DFT results

elementary step CH3C(CH2)N* + * → CH3C(CH)N* + H* on Mo(110)
functional: RPBE//rev-vdW-DF2
E_a from the adsorbed reactant: 0.47 eV